DFT results

Task: estimate the RPBE result for ruthenium in P6₃/mmc ([11̄00] shear on (0001) at fixed hydrostatic p = 8 GPa, other σij relaxed, σ and ε taken with respect to the unsheared state at p).
Answer: τ_true at shear strain γ = 17.5% 9.57 GPa

Task: estimate the r²SCAN-D4//ωB97X-D3(BJ) result for the gas-phase ion-pair dissociation e⁻ + CoHCl₂ → CoCl₂⁺ + H⁻ + e⁻ (remark: not checked against measurements).
Answer: thermodynamic threshold (T = 0 K) 10.85 eV

Q: What does RPBE//rev-vdW-DF2 give for the Ir(CH₂CHCH₂) + O → Ir(CH₂CHCH) + OH reaction with all species adsorbed on Ir(211) (remark: this method puts whole depositions too far uphill)?
A: The reaction energy with each species adsorbed separately is 0.11 eV.

Q: What does PBEsol give for the band of the antisymmetric N-H stretch of weakly hydrogen-bonded NH2 bonded to Si (the lower in wavenumber of 2 such; one mode per cell) at the reacting site after the step Mo(CO)6 → Mo(CO)5* + CO on β-Si3N4(0001) with 6.0 NH2 and 6.0 NH per nm² (1.5 nm² cell) (remark: such values missed their lab check in r2SCAN+rVV10; the product may have lower forms)?
A: The harmonic normal-mode frequency is 3497 cm-1.

Task: estimate the r²SCAN+rVV10 result for the reaction Ru(EtCp)2 → C14H17Ru* + H* (by C-H scission, on the surface's metal atoms; Ru(EtCp)2 = bis(ethylcyclopentadienyl)ruthenium) at a full inhibitor layer of N,N-dimethylaniline (bound by PhNMe2 → C8H10N* + ½ H2; 2.2 per nm²) on TiN(100) (clean surface) (1.78 nm² supercell) (remark: not checked against measurements; a higher saddle may lie on the way; its electronic state is in doubt).
Answer: ΔE‡ (from the adsorbed state) 3.09 eV

Task: estimate the r²SCAN-D4/SMD//B3LYP-D4 result for the solution-phase process Si(CH₃)₃(OSi(OH)₃) + NH₂OH → Si(CH₃)₃(ONH₂) + Si(OH)₄ (solvent: water) (solutes in molecular (undissociated) form, 1 M in pure water, implicit solvation only) (remark: checked against only a few measurements).
Answer: ΔG_rxn at 25 °C 14.6 kJ/mol

Q: What does ωB97X-D3(BJ) give for the gas-phase abstraction Ir(EtCp)(cod) + OH → Ir(cyclo[C(CHCH3)CHCHCHCH])(cod) + H2O (cod: 1,5-cyclooctadiene)?
A: The entropy change of the reaction at 298 K and 1 bar is 17.2 J/(mol K) and the zero-point energy difference (products minus reactants) is -4.3 kJ/mol.

Q: What does r2SCAN give for interstitial O in amorphous InGaZnO4 (cooled at 3 K/ps) (at a site where it rests at charge 0 as a peroxide ion, with O bonded to Zn at 2.05 Å, In at 2.24 Å, In at 2.26 Å, and O bonded to In at 2.13 Å, In at 2.17 Å) (remark: a learned potential made the glass; not checked against measurements, and a related check on crystals missed; the RPA puts such levels lower in energy; one site in one model; includes a lasting rearrangement of the glass)?
A: The (0/2−) charge transition level below the CBM is 0.81 eV.

Task: estimate the r2SCAN result for an In atom (neighbours O at 2.05, 2.11, 2.21 and 2.27 Å; nearest metal Zn at 2.79 Å; 2.06 Å from the defect) with the most spin in its sphere at an O vacancy (charge +1; the missing O was bonded to 2 In and 2 Zn; nearest metals Zn at 1.7 Å, In at 2.1 Å, Zn at 2.3 Å, In at 2.4 Å and In at 3.8 Å) in amorphous In-Ga-Zn oxide (In:Ga:Zn = 3:1:1) (remark: a learned potential made the glass; it may ionize in a larger cell; this form is never the stable one in HSE06).
Answer: local s spin magnetization inside the PAW sphere 0.079 electrons, p-projected spin density integrated over the atomic PAW sphere 0.054 electrons and d-projected spin population within the atomic PAW sphere 0.011 electrons

Q: What does TASK on r²SCAN+rVV10 geometries give for 2H-MoSe₂ (space group P63/mmc) with P replacing 1.56% of the Se atoms (5.0×10²⁰ cm⁻³) (layered bulk, neutral dopants in a periodic supercell, undoped r2SCAN+rVV10 lattice parameters, without SOC) (remark: not checked against measurements)?
A: The energy shift upon doping of the lowest component of the split valence band maximum is -0.524 eV, the spectral weight of the lowest sublevel of the split valence band edge is 9 %, the doping-induced shift of the second-lowest VBM-derived level is 0.096 eV and the SW of the 2nd-lowest VBM sublevel is 90 %.

Task: estimate the RPBE//r²SCAN+rVV10 result for the reaction O-H* + O-Hf(NMe2)3* → (O)2Hf(NMe2)2* + HNMe2 (later ligand exchange; following O-H* + Hf(NMe2)4 → O-Hf(NMe2)3* + HNMe2; the grafted Hf is bonded to two O of the surface) on hydroxylated monoclinic HfO₂(1̄11) with 2.3 terminal and 2.3 bridging OH/nm² (1.31 nm² surface cell) (remark: r2SCAN+rVV10 missed its lab check on barriers).
Answer: activation energy 1.11 eV, reverse activation energy from the adsorbed products 0.83 eV and energetic span of the reaction path, desorption included (largest rise from any state to a later one) 1.11 eV

Q: What does PBEsol give for wurtzite-type AlN substituted with beryllium on 6.25% of the cation sites and compensating nitrogen vacancies on 2.08% of the nitrogen sites (zero external stress, random alloy modelled by one Al₄₅Be₃N₄₇ SQS)?
A: The low-frequency dielectric constant for E ⊥ c, clamped cell is 8.45 and the static k value along c at fixed strain is 10.02.

Q: What does optB88-vdW//rev-vdW-DF2 give for NiF₂_ad → NiF_ad + F_ad on δ-Ni₂Si (100) (Ni-terminated, axes b < a < c) (remark: this method puts whole depositions too far uphill; a pose with a barely broken bond is lower)?
A: The reaction energy with each species adsorbed separately is -0.64 eV.

Q: What does r²SCAN+rVV10 give for the reaction O-H* + AlMe2(OiPr) → O-AlMe2* + iPrOH (first ligand exchange) on hydroxylated α-Al2O3(0001), with 15.3 bridging OH per nm² (1.37 nm² cell) (remark: this method missed its lab check on barriers)?
A: The transition-state energy above the adsorbed reactants is 0.59 eV, the transition-state energy relative to the separated reactants is -1.68 eV, the reverse activation energy relative to the adsorbed products is 0.38 eV and the overall barrier for reaction and desorption, taken as the largest uphill energy difference from any earlier to any later state is 1.62 eV.

Q: What does LDA give for SrTiO₃ (perovskite) ((001) film clamped to the lattice of SrIrO3, space group Ima2) (remark: not checked against measurements; its symmetry isn't settled)?
A: The strain energy with respect to the stress-free structure is 11.3 meV per formula unit, the average in-plane stress σ_avg (> 0 for tension) is 2.8 GPa and the biaxial strain ε (ε > 0 for tension) is 1.05 %.

Task: estimate the HISS result for nitrogen vacancy near the Si₃N₄/Si(001) interface (3.7 Å into the amorphous Si3N4 from interface 1, total charge +1, reaction: the N vacancy + H2 → 2 H on its cations) (remark: one path at one site in one model; a route with other bond changes is lower; not checked against measurements).
Answer: forward activation energy 1.69 eV and Ea,rev 2.88 eV